Computed values

| formula | case | functional | remark | isotropic hyperfine coupling to arsenic-75 [MHz] | ⁷⁵As anisotropic hyperfine constant b (A∥ = a + 2b) [MHz] |
|---|---|---|---|---|---|
| GaAs (gallium arsenide) | O substituting for As (O(As)), charge 0, spin 1/2, about C3v symmetry, nucleus: As with 4 Ga at 2.45 to 2.46 Å, 6.21 Å from the atom with the most spin, mean of 3 alike | PBEsol on HSE06 geometries | this charge is never the stable one; the isotropic part lacks core polarization; in a test radical the isotropic part was over 25% off the all-electron value | 53.9 | 5.02 |